DFT results

With DD-PBE0 on HSE06 geometries, we obtain for the Fe$_\text{Ga}$-Sn$_\text{Ga}$ complex in wurtzite gallium(III) nitride (P6$_{3}$mc) (charge +1, spin 5/2, about Cs symmetry, nucleus: Ga with 4 N at 1.94 to 1.95 Å, 3.19 Å from the atom with the most spin, mean of 2 alike) a ⁶⁹Ga quadrupole coupling constant of -2.69 MHz and a Voronoi spin population of the atom of 0.010 electrons.